DFT results

bare Mo(110), surface Mo atom (bonded to H and 10 Mo, and to B of the adsorbate; 0.1 Å above the adsorbate-free surface's top heavy atom; one of 2 alike) beside the adsorbed product of the step B2H6 → H* + B2H5* (B2H6 dissociates at its B-H bond), coverage 0.89 per nm² by PBEsol ΔSCF on r2SCAN+rVV10 geometries (remark: its lab check passed, but had no case like this; the product may have lower forms) => Mo 3d5/2 BE (vs. EF, one-point calibration to experiment) 227.73 eV, Mo 3d5/2 BE shift from the substrate signal -0.17 eV